Computed values

Crystal & Space group & Functional & Bulk modulus [GPa] \\
\hline
Sr2MgPt4Si3 & P-4m2 & DFT (r2SCAN) & 116 \\
Ti3Al2O & #213 & DFT (r2SCAN) & 158 \\
La2NiAuZn & #11 & DFT (r2SCAN) & 66 \\
Sc4Ir7Si6 & #229 & DFT (r2SCAN) & 204 \\
Ti3WRh2 & #123 & DFT (r2SCAN) & 204 \\
SrPd3O4 & #223 & DFT (r2SCAN) & 174 \\
Pd5Cu6Au & Cmmm & DFT (r2SCAN) & 172 \\
TiPt6Zn & #123 & DFT (r2SCAN) & 247 \\